Computed values

We ran MS-B86bl on O substituting for N (site 1 of 2) in Ta4CN3 in P-6m2 (1 in 12) and found that its substitution energy E_sub is -1.43 eV.

When a neutral Ca vacancy in CaZr3N4 in P63/mmc (48-atom cell, from the pure elements) is calculated with r2SCAN meta-GGA, the defect formation enthalpy ΔHf is 2.38 eV.

We ran DFT (PBEsol) on rhombohedral ordered Cd0.6Hg0.4Se(11-20) in R3m, rhombohedral (slab thickness = 4.3 Å) and found that its calculated smallest direct gap is 1.538 eV.

When tetragonal Nb-V-Ru compound NbVRu2 in P4/mmm, tetragonal is calculated with r2SCAN meta-GGA, the ΔEf is -0.31 eV per atom.